* PtS(101) (P42/mmc) covered by InGaN2(110) (Pmc21) [wurtzite (10-10)]: r²SCAN+rVV10 with HSE06 band edges valence offset (film less substrate) -0.620 eV, conduction offset (film less substrate) -0.592 eV
* P63/mmc BaAgSb(0001) on P-6m2 InSe(0001): r²SCAN+rVV10 with HSE06 band edges valence offset (film less substrate) 1.16 eV, conduction offset (film less substrate) 0.417 eV
* ZnO(10-10) (P63mc) covered by CuSbS2(001) (Pnma): r²SCAN+rVV10 with HSE06 band edges valence offset (film less substrate) 1.66 eV, conduction offset (film less substrate) 0.779 eV
* BN(100) (F-43m) covered by AgTaF6(001) (P42/mcm): r²SCAN+rVV10 with HSE06 band edges valence offset (film less substrate) -2.78 eV, conduction offset (film less substrate) -3.37 eV
* P-3m1 Hf2N2S(0001) on Fm-3m MgS(100), fit 2: r²SCAN+rVV10 with HSE06 band edges valence offset (film less substrate) 0.498 eV, conduction offset (film less substrate) -1.59 eV
* P-3m1 Cs2PtC2(10-10) on F-43m ZnTe(100): r²SCAN+rVV10 with HSE06 band edges valence offset (film less substrate) 1.93 eV, conduction offset (film less substrate) 1.41 eV
* RbI(100) (Fm-3m) covered by Ba4As2O(001) (I4/mmm): r²SCAN+rVV10 with HSE06 band edges valence offset (film less substrate) 2.21 eV, conduction offset (film less substrate) -1.26 eV
* Lu2SiO5(10-1) (C2/c) covered by BP(100) (F-43m), coincidence cell 2: r²SCAN+rVV10 with HSE06 band edges valence offset (film less substrate) 4.56 eV, conduction offset (film less substrate) -0.00698 eV